DFT results

crystal; space group; system; theory; result
cubic ZrPtPdZn; F4̄3m; -; PBEsol; "near-Fermi-level density of states (DOS, window half-width ≈ 0.2 eV) 0.587 states/eV per atom; mean Fermi speed 4.947 10⁵ m/s; second-order elastic constant C11 176.3 GPa; second-order elastic constant C12 176.1 GPa; second-order elastic constant C44 41.41 GPa; isotropically averaged Drude plasma energy 4.919 eV"
orthorhombic Mn₄GaAl; Cmmm; -3.6% equibiaxial strain in (001); vdW-DF-C09; near-Fermi-level density of states (DOS, window half-width ≈ 0.2 eV) 0.948 states/eV per atom